With r²SCAN+rVV10 with HSE06 band edges, we obtain for F_S in HfP2S6 [Fdd2, No. 43] (on the 16b lattice site at 0.01, 0.27, 0.33) a number of unpaired electrons (q = +1) of 0.00, a number of unpaired electrons (q = 0) of 1 and a number of unpaired electrons (q = -1) of 0.00. With HSE, we obtain for the (110) surface of MgCrO4 [C2/m] (ending in half a plane of O over half a plane of O and Cr, from the bulk band edges) an EA of 5.60 eV. Calculations on the Ge_Si–Ti_Si center in β-N4Si3 with PBE0 yield an acceptor ionization energy (0/1-) of 4.00 eV. With r²SCAN with HSE06 band edges, we obtain for V_Zn in Cd3O4Zn [Pmn21, No. 31] (remark: further charges may be stable) a number of unpaired electrons (q = +2) of 0.00, a number of unpaired electrons (q = 0) of 0.00, a number of unpaired electrons (q = -1) of 1 and a number of unpaired electrons (q = -2) of 0.00. With PBE0, we obtain for Mg on Hf's site next to Si on Hf's site in HfZrO4 [Pc] (an ordered alloy) (remark: some electrons of Mg_Hf–Si_Hf(-4) may be the host's own; Mg_Hf–Si_Hf(-4) may not be converged) a (2-/4-) CTL above the VBM of 5.67 eV. With r²SCAN with HSE06 band edges, we obtain for La_Ba in AgBaO9P3 [P212121, No. 19] (remark: further charges may be stable) a number of unpaired electrons (q = +1) of 0.00 and a number of unpaired electrons (q = 0) of 1. Calculations on Sb_Ge in wurtzite-stannite CdCu2GeS4 [Pmn21, No. 31] (in the growth environment that most promotes this defect) with r²SCAN with HSE06 band edges yield a formation energy (EF = Eg/2) of 1.33 eV. With r²SCAN+rVV10, we obtain for the HLiO4S(011) surface [P21/c, No. 14] (HO termination above O, from the bulk band edges) an ionization potential (IP) of 8.21 eV. Calculations on the GaO8V3(010) surface [Cm, No. 8] (GaO8V3 termination above GaO8V3) with r²SCAN+U yield a surface energy σ of 0.79 J m⁻². Calculations on Al_Ge in As4GeHg2Si [I-4, No. 82] with HSE yield an acceptor ionization energy (0/1-) of 0.04 eV and a (0/1-) CTL below the CBM of 0.05 eV. Calculations on the Bi12O20Sn(310) surface [I23, No. 197] (Bi (out of Bi2O4) termination above half a plane of O, O, 2 O, half a plane of O, BiO4 (out of Bi2O4) and Bi2O, from the bulk band edges) with r²SCAN yield an EA of 2.48 eV. With r²SCAN with HSE06 band edges, we obtain for CaB12H12 [C2/c] a p-type limit of EF − EV of 2.52 eV and a depth of the n-type pinning level below EC of 1.54 eV. Calculations on Mg_Na in KNaNdO5Ta [P4/nmm, No. 129] (in the growth environment that most promotes this defect) with r²SCAN with HSE06 band edges yield a formation energy (EF = Eg/2) of -0.90 eV. With DD-RSH-CAM, we obtain for H_i in Ba3O7Ti2 [Fmm2, No. 42] a (1+/1-) CTL above the VBM of 4.11 eV and a (1+/1-) CTL below the CBM of 0.92 eV. With r²SCAN+rVV10, we obtain for HfO3Sn [R-3, No. 148] a calculated monolayer band gap of 3.87 eV, a calculated minimum vertical band gap of the free-standing layer of 4.20 eV and a calculated SOC-included band gap Eg of the monolayer of 3.83 eV. Calculations on the Ag2MgS4Sn(001) surface [P-42m, No. 111] (half a plane of Ag termination above 2 S) with r²SCAN yield a mean tensile surface stress (τ11 + τ22)/2 of -0.1 N/m.